DFT results

intermetallic HfZrMo(100) (I4mm) (5.0 Å thick layer) was studied in r²SCAN+SOC, where its density of states N(E) averaged over approximately EF ± 0.2 eV equals 1.231 states/eV per atom.